crystal & space group & case & method & result & observed \\
\hline
rocksalt SbU & - & - & HSE06 & calculated VBM–CBM gap 0.00 eV & band gap = 0 eV (NaCl type, metallic, no gap) \\
AuPdTi & No. 107 & uniaxially strained by -2% along [110] & r2SCAN & unit-cell edge length a 3.324 angstrom; c 8.613 angstrom; volumetric mass density 12.26 g/cm^3; mean distance to the closest neighbouring atom 2.693 angstrom; shortest Pd–neighbor distance in the first coordination shell 2.669 angstrom; longest Pd bond length in the first coordination shell 2.997 angstrom & - \\
CGd₂N₂O₂ & No. 164 & - & DD-RSH-CAM & largest local magnetic moment (spin contribution) 6.981 μB & - \\
ScCoZn & Imma & +2% biaxial strain in the (100) plane, other dimensions held & r2SCAN & mean distance to the closest neighbouring atom 2.617 angstrom; shortest Co–neighbor distance in the first coordination shell 2.507 angstrom; longest Co bond length in the first coordination shell 2.982 angstrom & - \\
FePt₅ & No. 65 & opposite spins on successive (001) layers & N12 & electronic density of states near the Fermi level (within about 0.4 eV) 1.157 states/eV per atom; largest local magnetic moment (spin contribution) 3.062 μB & - \\
ordered K₀.₅Rb₂.₅CuBr₂ & No. 12 & constrained to the KRb₅Au₂Br₄ lattice & PBEsol & B0 12 GPa & - \\
ordered PbSe₀.₅Te₀.₅ & - & 2D form, constrained to the Sn₂SeTe lattice & HSE06 & calculated minimum direct energy gap 1.216 eV & - \\
Cl₂NbSe₂ & - & 2D form, uniaxially strained in-plane by +1%, normal to a shortest lattice vector & HSE06 & transverse in-plane strain ε_trans -0.447 % & - \\